DFT results

* Pt₂SeS (Fmmm, No. 69): PET-OMAD-S (machine-learned potential) bulk modulus B 119 GPa
* Ta4ZrRh (P4/mmm): DFT (PBEsol) bulk modulus B 188 GPa
* InGeSb (P6₃mc, No. 186): HSE06 hybrid DFT bulk modulus B 33 GPa
* GaAl₅Ni₂Ru₄ (I4/mmm, No. 139): PET-OMat-S (machine-learned potential) bulk modulus B 178 GPa
* SnMg₂Cs₄Si (Amm2, No. 38): PET-OMat-S (machine-learned potential) bulk modulus B 11 GPa
* MoAu2Cu (P4/mmm): PET-OMat-S (machine-learned potential) bulk modulus B 162 GPa
* η-Ti₃N₂: HISS bulk modulus B 256 GPa
* PbN3Cl (P21/m): DFT (PBEsol) bulk modulus B 47 GPa
* Al₃Ga₅TeSe₇ (P3m1, No. 156): rVV10 bulk modulus B 31 GPa
* BSi₂Sb (I4̄2d, No. 122): DFT (PBEsol) bulk modulus B 97 GPa
* PdY₂Ge (Amm2, No. 38): PET-OMat-S (machine-learned potential) bulk modulus B 79 GPa
* W5Ti3 (P-4m2): EAM (force field) bulk modulus B 232 GPa
* Cu2CdSiS2Se2 (C2): MACE-MPA-0 (machine-learned potential) bulk modulus B 62 GPa
* AsSeCl (C2/m, No. 12): PET-MAD-S 1.6+D3(BJ) (machine-learned potential) bulk modulus B 21 GPa
* RuTiO₃ (R3̄, No. 148): HSE06 hybrid DFT bulk modulus B 237 GPa
* Zn₅S₃Te₂ (I4̄m2, No. 119): PET-MAD-S 1.6 (machine-learned potential) bulk modulus B 62 GPa
* SnPdTe₂ (R3̄m, No. 166): DFT (PBEsol) bulk modulus B 74 GPa
* ScTaO₄ (scandium tantalate) (I4₁md, No. 109): SevenNet-0 (machine-learned potential) bulk modulus B 188 GPa
* AgNa₂Cl₃ (Immm, No. 71): PBEsol+D3(BJ) bulk modulus B 39 GPa
* NiRhYLa (Amm2, No. 38): DFT (PBEsol) bulk modulus B 82 GPa
* Cu3AgCl4 (I-42m): HISS bulk modulus B 43 GPa
* Ga₄In₂As₃Sb₃ (P3m1, No. 156): PET-OMat-S+D3(BJ) (machine-learned potential) bulk modulus B 54 GPa
* Ti₆C₅ (C2/m, No. 12): MACE-MPA-0 (machine-learned potential) bulk modulus B 224 GPa
* MgGeS₃ (R3̄, No. 148): MACE-MPA-0 (machine-learned potential) bulk modulus B 70 GPa